Simulation summary

Within r2SCAN meta-GGA, ZnIrHfMg in F-43m is found to have a n(Hf 5d) per atom summed over filled states of 3.5, an occupied Hf 5d band center relative to the Fermi level of -2.56 eV, a n(Ir 5d) per atom summed over filled states of 8.2, an occupied Ir 5d band center relative to the Fermi level of -2.84 eV, a n(Zn 3d) per atom summed over filled states of 9.9 and an occupied Zn 3d band center relative to the Fermi level of -7.60 eV.
RuEuGe in P4/nmm was studied in r2SCAN meta-GGA, where its n(Eu 5d) per atom summed over filled states equals 1.6, its occupied Eu 5d band center relative to the Fermi level equals -2.69 eV, its n(Eu 4f) per atom summed over filled states equals 6.8, its occupied Eu 4f band center relative to the Fermi level equals -0.42 eV, its n(Ru 4d) per atom summed over filled states equals 7.4 and its occupied Ru 4d band center relative to the Fermi level equals -2.22 eV.
Within r2SCAN+rVV10, C12H12ClNO5 in P2_1 is found to have a n(C 2p) per atom summed over filled states of 2.6, an occupied C 2p band centre relative to the VBM of -4.94 eV, a n(H 1s) per atom summed over filled states of 0.7, an occupied H 1s band centre relative to the VBM of -5.50 eV, a n(O 2p) per atom summed over filled states of 4.6 and an occupied O 2p band centre relative to the VBM of -3.61 eV.
Within r2SCAN+rVV10, NH4AuI3 in P-1 is found to have a n(N 2p) per atom summed over filled states of 4.2, an occupied N 2p band center relative to the Fermi level of -9.67 eV, a n(H 1s) per atom summed over filled states of 0.5, an occupied H 1s band center relative to the Fermi level of -9.67 eV, a n(Au 5d) per atom summed over filled states of 9.5 and an occupied Au 5d band center relative to the Fermi level of -3.87 eV.
U2CaSrO8 in R-3m was studied in r2SCAN meta-GGA, where its n(U 6d) per atom summed over filled states equals 1.6, its occupied U 6d band centre relative to the VBM equals -3.28 eV, its n(U 5f) per atom summed over filled states equals 2.5, its occupied U 5f band centre relative to the VBM equals -1.54 eV, its n(O 2p) per atom summed over filled states equals 4.7 and its occupied O 2p band centre relative to the VBM equals -1.94 eV.
Sn2PtPdSr in P4/nmm was studied in r2SCAN meta-GGA, where its n(Sn 5p) per atom summed over filled states equals 2.9 and its occupied Sn 5p band center relative to the Fermi level equals -3.03 eV.
Within r2SCAN+rVV10, C11H14N2O3 in P1 is found to have a n(C 2p) per atom summed over filled states of 2.7, an occupied C 2p band centre relative to the VBM of -5.64 eV, a n(H 1s) per atom summed over filled states of 0.7, an occupied H 1s band centre relative to the VBM of -6.06 eV, a n(O 2p) per atom summed over filled states of 4.3 and an occupied O 2p band centre relative to the VBM of -4.57 eV.
Within r2SCAN meta-GGA, SnNb2Ta in P4_2/mmc is found to have a n(Sn 5p) per atom summed over filled states of 2.9 and an occupied Sn 5p band center relative to the Fermi level of -3.30 eV.
Within r2SCAN+rVV10, Ba3Te2Br in C2/m is found to have a n(Br 4p) per atom summed over filled states of 5.8 and an occupied Br 4p band center relative to the Fermi level of -6.16 eV.
Within r2SCAN meta-GGA, Pd4VHf2As4 in Pm is found to have a n(Hf 5d) per atom summed over filled states of 3.0, an occupied Hf 5d band center relative to the Fermi level of -3.14 eV, a n(V 3d) per atom summed over filled states of 3.9, an occupied V 3d band center relative to the Fermi level of -1.78 eV, a n(Pd 4d) per atom summed over filled states of 9.2 and an occupied Pd 4d band center relative to the Fermi level of -3.71 eV.
BiPd3Ca2 in R-3m was studied in r2SCAN meta-GGA, where its n(Pd 4d) per atom summed over filled states equals 9.5, its occupied Pd 4d band center relative to the Fermi level equals -2.96 eV, its n(Bi 6s) per atom summed over filled states equals 1.7, its occupied Bi 6s band center relative to the Fermi level equals -11.71 eV, its n(Bi 6p) per atom summed over filled states equals 3.8 and its occupied Bi 6p band center relative to the Fermi level equals -3.74 eV.
RuHBr4 in C2/c was studied in r2SCAN+rVV10, where its n(Ru 4d) per atom summed over filled states equals 6.8, its occupied Ru 4d band centre relative to the VBM equals -2.14 eV, its n(H 1s) per atom summed over filled states equals 0.6, its occupied H 1s band centre relative to the VBM equals -6.27 eV, its n(Br 4p) per atom summed over filled states equals 5.2 and its occupied Br 4p band centre relative to the VBM equals -3.05 eV.
Within r2SCAN meta-GGA, CaMgSi in P4/nmm is found to have a n(Si 3p) per atom summed over filled states of 4.5 and an occupied Si 3p band centre relative to the VBM of -2.01 eV.
Within r2SCAN+rVV10, C3H5N5O3Zn in Cc is found to have a n(N 2p) per atom summed over filled states of 4.0, an occupied N 2p band centre relative to the VBM of -4.75 eV, a n(H 1s) per atom summed over filled states of 0.4 and an occupied H 1s band centre relative to the VBM of -6.91 eV.
Al3Ga2La3 in Cmcm was studied in r2SCAN meta-GGA, where its n(La 5d) per atom summed over filled states equals 2.1, its occupied La 5d band center relative to the Fermi level equals -1.52 eV, its n(La 4f) per atom summed over filled states equals 0.1, its occupied La 4f band center relative to the Fermi level equals -1.29 eV, its n(Ga 4s) per atom summed over filled states equals 1.0 and its occupied Ga 4s band center relative to the Fermi level equals -6.56 eV.
Within r2SCAN+rVV10, ordered La4Sb1.5P1.5 in C2 is found to have a n(La 5d) per atom summed over filled states of 2.2, a n(La 4f) per atom summed over filled states of 0.2, an occupied La 4f band center relative to the Fermi level of -1.78 eV, a n(Sb 5s) per atom summed over filled states of 1.4, an occupied Sb 5s band center relative to the Fermi level of -9.24 eV and a n(Sb 5p) per atom summed over filled states of 3.6.